{"compound": "orthorhombic Cu2Fe5Pd", "space_group": "Imm2", "method": "DFT-HSE06", "calculated band gap Eg [eV]": 0.00}
{"compound": "monoclinic MgCdZn4Te6", "space_group": "Cm", "method": "DFT-HSE06", "calculated band gap Eg [eV]": 2.19}